{"formula": "tetragonal SrSnO3", "sg": "I4/mcm", "xc": "PW91", "electron effective mass [electron masses]": 0.28}
{"formula": "ScGe₂SbSe₅", "sg": "P3m1", "xc": "rev-vdW-DF2", "remark": "doubtful", "electron effective mass [electron masses]": 0.58}